First-principles data

Compound	Space group	System	Method	Energy of substitution [eV]
Sc4IrBi2	C2/c	Pt substituting for Ir, 1 in 4	HSE06	-0.50